Simulation summary

monoclinic Li₃ScIn₂O₆ (C2/m) | r²SCAN + SOC | SOC-induced valence-band spin splitting: 0.00 meV | valence-band spin-splitting strength αv: 0.00 eV Å | magnitude of the conduction-band spin splitting: 0.00 meV | conduction-band spin-splitting constant α: 0.00 eV Å